{"compound": "double perovskite Rb2AgSbCl6", "method": "PBE0@PBE", "computed band gap [eV]": 2.93}
{"compound": "thiospinel tricobalt tetrasulfide", "system": "-1.5% [001] uniaxial strain", "method": "PBE", "computed band gap [eV]": 0.00}